transition-state theory on rev-vdW-DF2//r2SCAN+rVV10 gives the reaction O-H* + MoCl5 → O-MoCl4* + HCl at a full inhibitor layer of butylphosphonic acid (bound by BuPO3H2 + OH* → PC4H10O3* + H2O; 3.4 per nm²) on amorphous SiO2 with 4.1 OH per nm² (1.45 nm² cell, gas at 10 Pa) (remark: not checked against measurements; a higher saddle may lie on the way; from a constrained structure, not a true saddle; one patch of a glass that a learned potential made; the slab has a lower form; with estimated vibrations) a log10(net TOF / s⁻¹) at 250 °C, without competing reactions of -24.3, a log10(net TOF / s⁻¹) at 400 °C, without competing reactions of -19.0 and a log10(net TOF / s⁻¹) at 550 °C, without competing reactions of -15.6.

transition-state theory on r2SCAN+rVV10 gives the reaction [C6H17N2Si]* + RuCp2 → C5H5* + [C6H17N2Si]Ru(C5H5)* (RuCp2 = bis(cyclopentadienyl)ruthenium) at a full inhibitor layer of bis(dimethylamino)dimethylsilane (bound by SiMe2(NMe2)2 → SiC6H17N2* + ½ H2; 1.9 per nm²), less one molecule per cell, on clean Ru(0001) (1.57 nm² cell, gas at 10 Pa) (remark: not checked against measurements; from a constrained structure, not a true saddle; the product can fall back, so it assumes a further step that takes 1 s; with estimated vibrations) a log10(net TOF / s⁻¹) at 150 °C, without competing reactions of -13.7, a log10(net TOF / s⁻¹) at 250 °C, without competing reactions of -13.7 and a log10(net TOF / s⁻¹) at 350 °C, without competing reactions of -13.6.

transition-state theory on optB88-vdW//r2SCAN+rVV10 gives the reaction [CHO2]* + MoO2Cl2 → Cl* + [CHO2]MoO2Cl at a full inhibitor layer of HCOOH (bound by HCOOH + NH2* → CHO2* + NH3; 4.3 per nm²), less one molecule per cell, on amorphous Si3N4 with 4.3 NH2 and 4.3 NH per nm² (1.16 nm² cell, gas at 10 Pa) (remark: not checked against measurements; an unconfirmed saddle; its edge-sharing tetrahedra may be unusually reactive; one patch of a glass that a learned potential made; the separated products may be too high; the slab has a lower form; with estimated vibrations) a log10(net TOF / s⁻¹) at 250 °C, without competing reactions of -5.3, a log10(net TOF / s⁻¹) at 400 °C, without competing reactions of -4.1 and a log10(net TOF / s⁻¹) at 550 °C, without competing reactions of -3.2.

transition-state theory on HSE06-D3(BJ)//r2SCAN+rVV10 gives the reaction FC6H4NH2* → FC6H4NH2 at a full inhibitor layer of FC6H4NH2 (bound by FC6H4NH2 + OH* → C6H5NF* + H2O; 3.6 per nm²) on a-Al2O3 (7.2 OH/nm²) (1.11 nm² cell) (remark: r2SCAN+rVV10 missed its lab check on layers' densities and losses; no saddle was found; one patch of a glass that a learned potential made; the loss may only thin the layer; the slab has a lower form; with estimated vibrations) a log10(net TOF / s⁻¹) at 150 °C, without competing reactions of 1.5, a log10(net TOF / s⁻¹) at 250 °C, without competing reactions of 4.9, a log10(net TOF / s⁻¹) at 350 °C, without competing reactions of 7.1 and a log10(net TOF / s⁻¹) at 450 °C, without competing reactions of 8.7.

transition-state theory on r2SCAN+rVV10 predicts that the reaction [C4H9S]* + HfCp2Cl2 → Cl* + [C4H9S]Hf(C5H5)2Cl (HfCp2Cl2 = dichlorobis(cyclopentadienyl)hafnium) at a full inhibitor layer of butanethiol (bound by BuSH + OH* → C4H9S* + H2O; 3.3 per nm²) on a-HfO2 (6.7 OH/nm²) (1.19 nm² cell, gas at 10 Pa) (remark: not checked against measurements; an unconfirmed saddle; one patch of a glass that a learned potential made; the separated products may be too high; with estimated vibrations) has a log10(net TOF / s⁻¹) at 150 °C, without competing reactions of -4.0, a log10(net TOF / s⁻¹) at 250 °C, without competing reactions of -3.7 and a log10(net TOF / s⁻¹) at 350 °C, without competing reactions of -3.5.